DFT results

Compound  Symmetry  Case  Functional  Mean atomic volume [Å³ per atom]
monoclinic AlNbO4  C2/m  biaxial ε∥ = +3%, (100) plane  PET-OMAD-S (machine-learned potential)  12.2